Crystal  Symmetry  Method  Magnetic moment [μB/atom]
KCuBr2F  P21/m  r2SCAN+U+rVV10  0.0
BiCo(PO4)2  P-3m1  r2SCAN+U  0.0
C18H12Cl2MnN6  P-1  r2SCAN+rVV10  0.0
Ca3Co2Ga9  Immm  r2SCAN meta-GGA  0.0
KEuFeH6  F-43m  r2SCAN meta-GGA  0.7
ScTaGe  P4/nmm  r2SCAN meta-GGA  0.2
ZrMn3Pd12  P4/mmm  r2SCAN meta-GGA  0.0
CdCr2(P2O7)2  P-1  r2SCAN+U  0.3
Sr4GeBi  C2/c  r2SCAN meta-GGA  0.1
InUI6  R-3  r2SCAN+U  0.0
Na2AgP2O7  C2/c  r2SCAN meta-GGA  0.0
NbMoSe4  P-6m2  r2SCAN+rVV10  0.0